Computed values

formula  system  functional  remark  result
the reactant complex of the gas-phase insertion Pt(CH3)2(CO)2 + SiCl2 → Pt(SiCl2CH3)(CH3)(CO)2  singlet  ωB97M-V//ωB97X-D3(BJ)  not checked against measurements  relative enthalpy ΔH at 298 K (isolated reactants taken as zero) -43.0 kJ/mol
the reaction Ni(dmap)2* → Ni(dmap)* + dmap* on Ni/Si-terminated NiSi(111) precovered with 7.8 Ni per nm²  1.54 nm² cell, dmap: 1-dimethylamino-2-propoxide  r²SCAN+rVV10//rev-vdW-DF2  the same calculation in rev-vdW-DF2 missed its lab check on clean surfaces' barriers; the barrier may be too high, as the path starts above the reactants' lowest state; DFT didn't follow the whole path  transition-state energy relative to the adsorbed reactant 0.28 eV; TS energy vs. gas-phase reactant -3.35 eV
amorphous In-Zn-O with In:Zn = 5:1  O atom (neighbours Zn at 2.03 Å (which has 5 O), In at 2.20 Å (5 O), In at 2.23 Å (5 O), In at 2.32 Å (6 O)), undefected host, quenched structure no. 4, broadening width 1 eV, energies corrected to reproduce the experimental peak in ZnO  r²SCAN with a full core hole  not checked against measurements; a learned potential made the glass  O K-edge XAS peak cross-section (1st of 4 peaks) 0.94 Mb; absolute height of the 2nd of 4 peaks in the oxygen K-edge absorption spectrum 0.70 Mb; peak absorption cross section σ$_{peak}$ at the oxygen K edge (3rd peak out of 4) 0.80 Mb; maximum cross-section of the 4th of 4 peaks in the O K-edge absorption spectrum 0.42 Mb
hydroxylated α-cristobalite SiO$_2$(101) (single silanols, 4.9 OH/nm²)  gain peak (mostly the antisymmetric C-H stretch of CH3 bonded to C) in the infrared difference spectrum (after less before, reacting groups only, field normal to the surface, 20 cm-1 line width) of the step O-H* + Ru(EtCp)(dmpd) → O-Ru(dmpd)* + EtCpH (dmpd = 2,4-dimethylpentadienyl), cell area 1.6 nm²  r²SCAN+rVV10  such values missed their lab check in r2SCAN+rVV10; the product may have lower forms  vibrational frequency in the harmonic approximation 3078 1/cm
Ge(111) surface with each topmost Ge atom bonded to one H atom  etch step (*Ge)2GeF2 + H2O(g) → (*Ge)GeF2(OH) + *GeH (H2O breaking the Ge-Ge back bond; once the site has reacted with 1 HF), 1.25 nm² surface cell  r²SCAN+rVV10  -  outward dipole moment of the cell at the TS relative to the unreacted surface 0.19 e Å; Hirshfeld atomic charge q(O) of the reacting atom at the TS -0.18 e; Hirshfeld atomic charge q(H) of the reacting atom at the TS 0.03 e; change Δp in the outward component of the cell's electric dipole moment from the starting surface to the final state with products adsorbed 0.10 e Å
NH$_2$/NH-terminated β-Si$_3$N$_4$(0001) with 6.0 NH$_2$ nm⁻² and 6.0 NH nm⁻²  N atom (in Cl3H5HfN3Ti; bonded to H, Ti and Hf) of the adsorbed product of the step Hf-N-H* + TiCl4 → Hf-N-TiCl3* + HCl (earlier: HfCl4 binds at N-H and loses Cl as HCl, then NH3 replaces the grafted group's Cl with NH2, releasing HCl (three times)), adsorbed at an areal density of 0.67/nm²  HSE06 ΔSCF on r²SCAN+rVV10 geometries  not checked against measurements; the product may have lower forms  N 1s binding energy shift relative to N bonded to 3 H in gas-phase NH$_3$ -5.45 eV
InGaZnO$_4$ (indium gallium zinc oxide)  primary knock-on oxygen atom, layered Ga/Zn-ordered phase, axes b < a < c, first shell 2 Ga and 2 Zn, N = 182, 0 K, initial velocity along [0.54 1 0.46], 52° from the nearest neighbour bond, In atom 4.6 Å along the track at 1.1 Å impact parameter  r²SCAN molecular dynamics  -  peak kinetic energy of the most energetic secondary recoil for a primary recoil of 11.9 eV 0.8 eV; peak kinetic energy of the most energetic secondary recoil for a primary recoil of 13.1 eV 1.2 eV
CH$_3$CH$_2$OH* → CH$_2$CH$_2$OH* + H* on Rh(111) precovered with 3.0 PF$_3$/nm²  surface cell area 1.01 nm²  optB88-vdW//rev-vdW-DF2  the same calculation in rev-vdW-DF2 missed its lab check on clean surfaces' barriers; any barrier to entering the layer is left out  TS energy vs. gas-phase reactant -0.24 eV